Task: estimate the r2SCAN+rVV10 result for polar orthorhombic (Pca21) Hf0.5Zr0.5O2 with La on 6.25% of the cation sites and Ta on 6.25% of the cation sites ((001) film, 0% biaxial strain, Hf14Zr14La2Ta2O64 SQS cell, single domain, axis 1 = long axis, axis 3 ∥ P (fluorite reference)) (remark: not checked against measurements).
Answer: C11 355 GPa, C22 389 GPa, C33 370 GPa, C23 132 GPa, C13 110 GPa and C12 143 GPa

Task: estimate the r2SCAN ΔSCF on r2SCAN+rVV10 geometries result for a surface Ga atom (bonded to 4 O; 4.6 Å below the adsorbate-free surface's top heavy atom) beside the adsorbed product of the step O-H* + O-Mg(C5H5)* → (O)2Mg* + CpH (earlier: MgCp2 binds at O-H and loses Cp as CpH) on non-crystalline InGaZnO4 carrying 6.9 OH per nm² of surface (0.86 nm⁻² coverage) (remark: its lab check passed, but had no case like this; one small patch, and a learned potential made the glass; the surface is metastable, as it has a lower form; its calibration, in a metal, may not carry over; the product may have lower forms).
Answer: Ga 2p3/2 BE (vs. E_vac of the adsorbate-free surface, one-point calibration to experiment) 1121.79 eV

Task: estimate the scalar-relativistic PBE0 result for an isolated neutral Rb–Ta atom pair (ΔE = E_pair − ΣE_atom, lowest electronic state identified) (remark: not checked against measurements; lacks spin-orbit coupling, which matters here).
Answer: potential energy of interaction with the atoms 1.1 Å apart 145.6 eV, potential energy of interaction with the atoms 1.2 Å apart 96.34 eV, potential energy of interaction with the atoms 1.3 Å apart 64.47 eV, potential energy of interaction with the atoms 1.4 Å apart 43.16 eV, potential energy of interaction with the atoms 1.5 Å apart 29.01 eV and potential energy of interaction with the atoms 1.6 Å apart 19.49 eV

Q: What does harmonic transition-state theory on optB88-vdW//rev-vdW-DF2 give for the reaction Zn(C2H5)2F* + MoO2F* → MoO2(C2H5)F* + Zn(C2H5)F* on Mo(110) (remark: the same calculation in rev-vdW-DF2 missed its lab check on barriers; the barrier may be far too high, as the path may not begin at the reactant's lowest pose; only an estimate, as no saddle converged)?
A: The lg(k_rev/s⁻¹) at 300 °C, site-normalised, unit coverages is 4.2.

Q: What does r²SCAN give for an O atom (bonded to 2 In, 1 Ga and 1 Zn; 3.52 Å from the defect) at interstitial H (charge +1; as a hydroxyl; nearest metals In at 2.5 Å, Ga at 2.7 Å, In at 2.7 Å, In at 2.9 Å and Ga at 2.9 Å) in amorphous oxide with a metal composition of In:Ga:Zn = 2:1:2 (remark: such values missed their lab check; a learned potential made the glass)?
A: The ¹⁷O quadrupolar coupling constant C_Q is -1.97 MHz and the asymmetry parameter of the nuclear quadrupole interaction is 0.79.

Task: estimate the DD-RSH-CAM result for N at the O position in baddeleyite (zirconium(IV) oxide) (4e Wyckoff site with mixed coordination by zirconium (3) and oxygen (1), ⟨d⟩ = 2.21 Å over all neighbours) (remark: a charge may not be stable; this method missed its lab check).
Answer: E(4+/3+) - E_VBM 2.12 eV, E_CBM - E(4+/3+) 4.17 eV, E(3+/2+) - E_VBM 2.32 eV, E_CBM - E(3+/2+) 3.97 eV, E(2+/+) - E_VBM 2.50 eV and E_CBM - E(2+/+) 3.79 eV

Q: What does r2SCAN-D4/SMD//B3LYP-D4 give for the aqueous cleavage of the Ge-O bond of Ge(OH)3-OGeH3 (a cluster model of GeO2) by water (3 further explicit waters, in pure water, associative path) (remark: this method missed its lab check)?
A: The complexation free energy at 25 °C (reactant complex minus separated reactants) is 9.9 kJ mol⁻¹, the ΔG(INT1, adduct) at 25 °C relative to separated reactants is 28.4 kJ mol⁻¹, the Gibbs free energy change from the separated reactants to the second intermediate, an adduct, at 25 °C is 48.2 kJ mol⁻¹, the ΔG(INT3, adduct) vs. separated reactants at 25 °C is 28.8 kJ mol⁻¹, the fourth transition-state free energy with respect to infinitely separated reactants (germanium–oxygen bond cleavage, 25 °C) is 32.8 kJ mol⁻¹ and the ΔG of the product complex vs. separated reactants (25 °C) is 11.4 kJ mol⁻¹.

Task: estimate the transition-state theory on r2SCAN-D4//PBE0-D3(BJ) result for the gas-phase reaction PbH4 → PbH2 + H2 (remark: not checked against measurements).
Answer: common logarithm of the unimolecular rate coefficient in the high-pressure limit (s⁻¹), 200 °C -2.5, common logarithm of the unimolecular rate coefficient in the high-pressure limit (s⁻¹), 300 °C 0.5 and common logarithm of the unimolecular rate coefficient in the high-pressure limit (s⁻¹), 400 °C 2.6

Q: What does r2SCAN+rVV10//rev-vdW-DF2 give for Rh(CH2CHCH2)3* dissociation into Rh(CH2CHCH2)2* and CH2CHCH2* on Rh(111) with 3.8 preadsorbed NH per nm² (surface cell area 1.57 nm²) (remark: the same calculation in rev-vdW-DF2 missed its lab check on clean surfaces' barriers; the clean surface was searched harder than the layer; only an estimate, as no saddle converged; the slab's lower magnetic state isn't used; it binds differently on the clean surface; the clean surface's value is doubtful)?
A: The transition-state destabilisation relative to the clean surface, both energies referenced to the gas (positive = less stable) is 0.32 eV.

Task: estimate the transition-state theory on HSE06-D3(BJ)//r2SCAN+rVV10 result for the reaction H* + H* → H2(g) (recombinative desorption) at the two atoms of one dimer (Si-H and Si-H) on H-terminated Si(001)-(2×1) with one subsurface Ge atom directly below the reaction site (2.36 nm² surface cell) (remark: r2SCAN+rVV10 missed its lab check on barriers).
Answer: log10 k (k in s⁻¹) at 400 °C -5.9, log10 k (k in s⁻¹) at 600 °C -1.4, log10 k (k in s⁻¹) at 800 °C 1.3 and log10 k (k in s⁻¹) at 1000 °C 3.3

Task: estimate the HSE result for an As dangling bond (backed by one Al, one Ga and one In) with added Cl near the interface of Al2O3 on As-terminated In0.5Ga0.5As(001) (0.8 Å from interface 2 on the In0.5Ga0.5As side, bottom As-terminated In0.5Ga0.5As(001) surface in contact with Al2O3) (remark: one site in one model; the defect moves or rebonds away from this site; the site was built around H, so may be tight; a lower structure may be missing; the passivant doesn't stay bonded at the defect; includes a wider rearrangement of the stack; not checked against measurements).
Answer: passivation reaction energy E_r (products minus reactants) using Cl2 molecules as the reference, with the Fermi level halfway between the In0.5Ga0.5As band edges -1.15 eV and passivation reaction energy (negative if exothermic) from HCl, releasing 1/2 H2 (Fermi level at mid-gap of In0.5Ga0.5As) -0.17 eV

Q: What does optB88-vdW//rev-vdW-DF2 give for the reaction Al(N(CH3)2)Cl2* → Al(N(CH3)2)Cl* + Cl* on Al-terminated RuAl(100) (remark: the same calculation in rev-vdW-DF2 missed its lab check)?
A: The E_a from the adsorbed reactant is 0.54 eV and the E_TS relative to the gas-phase reactant is -2.42 eV.

Task: estimate the a collision-limit estimate on ωB97M(2)//PBE0-D3(BJ) result for the gas-phase reaction Fe(CO)4(PF3) → Fe(CO)4 + PF3 (remark: not checked against measurements; far from the other functionals; a ground state's spin is unsure).
Answer: log10(k∞,max/s⁻¹) at 200 °C -8.3, log10(k∞,max/s⁻¹) at 300 °C -3.4 and log10(k∞,max/s⁻¹) at 400 °C 0.0

Task: estimate the scalar-relativistic r2SCAN result for an isolated pair of neutral Ar and Lu atoms (lowest electronic state found, spin-unrestricted).
Answer: N↑ − N↓ at 1.3 Å separation 1, N↑ − N↓ at 1.4 Å separation 1, N↑ − N↓ at 1.5 Å separation 1, N↑ − N↓ at 1.6 Å separation 1, N↑ − N↓ at 1.8 Å separation 1 and N↑ − N↓ at 2 Å separation 1

Task: estimate the HSE result for a Si–vacancy defect pair (Si_Ga–V_Ga) in wurtzite gallium mononitride (charge +1, spin 3/2, about C1 symmetry, nucleus: Si with 4 N at 1.71 to 1.81 Å, part of the defect, 5.15 Å from the atom with the most spin) (remark: a state with opposed spins is lower; the ground state is unsure; the isotropic part lacks core polarization).
Answer: ²⁹Si principal hyperfine coupling constant (smallest in magnitude) 0.98 MHz, ²⁹Si hyperfine parameter A_2 (principal values ordered by magnitude) 1.28 MHz and ²⁹Si principal hyperfine coupling constant of largest magnitude 1.34 MHz

Q: What does r2SCAN+rVV10 give for the reaction Hf* + 4 F* + 3 Al(CH3)3(g) → Hf vacancy + HfF(CH3)3(g) + 3 AlF(CH3)2(g) at a top Hf atom (originally bonded to 5 F and 1 O) on amorphous HfO2 with 6.7 F per nm² (1.19 nm² cell) (remark: this method missed its lab check on which materials etch; one patch of a glass that a learned potential made; the surface is metastable, as it has a lower form)?
A: The energy of the overall reaction per atom removed is 5.04 eV.